Calculated properties

scalar-relativistic r2SCAN gives an isolated pair of neutral Cr and Sn atoms (lowest electronic state found, classical scattering by the repulsive part of the potential, Cr striking Sn at rest, by laboratory energy) (remark: not checked against measurements) a S_n(E = 144 eV) of 277 eV Å², a S_n(E = 431 eV) of 505 eV Å², a S_n(E = 1438 eV) of 878 eV Å² and a S_n(E = 4314 eV) of 1390 eV Å².

r2SCAN + T-matrix and Boltzmann transport predicts that a Be dopant on an Al site in AlSb (F4̄3m, cubic) (1×10²⁰ cm⁻³ of defects in the -1 charge state, neglecting phonon-carrier scattering) (remark: this method missed its lab check on dopants that give free carriers; the defect's scattering is probably a little low) has a reduction in lattice thermal conductivity at 300 K of 25 % and an extra thermal resistivity at T = 300 K of 5.4 m K/kW.